{"formula": "hydroxylated rutile SnO2(110), 4.7 OH_t and 4.7 OH_b per nm²", "case": "surface Sn atom (bonded to 5 O, and to O of the adsorbate; 1.9 Å below the adsorbate-free surface's top heavy atom) beside the adsorbed product of the step OH* + HCOOH → O2CH* + H2O, θ = 0.78 nm⁻²", "xc": "PBEsol ΔSCF on r2SCAN+rVV10 geometries", "remark": "its lab check passed, but had no case like this; its calibration, in a metal, may not carry over; the product may have lower forms", "BE(Sn 3d5/2) relative to E_vac of the surface prior to adsorption (single-line experimental calibration) [eV]": 492.04}
{"formula": "bare InP(110)", "case": "Sn atom (in C6H18N3Sn; bonded to 3 N) of reacted Sn(NMe2)4 (split into C6H18N3Sn (on In) and C2H6N (on P)), coverage 0.68 per nm²", "xc": "HSE06 ΔSCF on r2SCAN+rVV10 geometries", "remark": "its lab check passed, but had no case like this; its calibration, in a metal, may not carry over; other products may be lower", "BE(Sn 3d5/2) relative to E_vac of the surface prior to adsorption (single-line experimental calibration) [eV]": 490.59}